Calculated properties

compound; system; theory; remark; quadrupole coupling C_Q of ¹⁷O [MHz]; field-gradient asymmetry η
amorphous InGaZnO4 generated with a cooling rate of 270 K/ps; "O atom (bonded to 1 In, 2 Ga and 1 Zn; 2.77 Å from the defect) at an O vacancy holding one H (charge -1; as H on metal; the missing O was bonded to 1 In, 1 Ga and 2 Zn; nearest metals Zn at 1.7 Å, Zn at 1.8 Å, Ga at 1.8 Å, In at 2.6 Å and Zn at 3.3 Å)"; DFT (r2SCAN); "such values missed their lab check; a learned potential made the glass; it may ionize in a larger cell; metals trap two of the electrons, and in HSE06 such forms are almost never as stable as charge +1"; -3.28; 0.48